Computed values

compound, space group, theory, result
tetragonal Al₂PtCoFe₂Ti₂, "P-4m2, tetragonal", r2SCAN, DOS at the Fermi level (SOC included) 0.34 per eV per atom; cohesion energy calculated with SO coupling 5.03 eV per atom
orthorhombic intermetallic Ta₃Ru₃Pt₂, "Pmmm, orthorhombic", r2SCAN, DOS at the Fermi level (SOC included) 0.66 per eV per atom; cohesion energy calculated with SO coupling 6.93 eV per atom
Ni2Ir, C2/m, r2SCAN, DOS at the Fermi level (SOC included) 1.24 per eV per atom; cohesion energy calculated with SO coupling 5.14 eV per atom
trigonal rubidium lead manganese iodide (RbPbMn₂I₈), "P-3, trigonal", r2SCAN+U+rVV10, DOS at the Fermi level (SOC included) 0.44 per eV per atom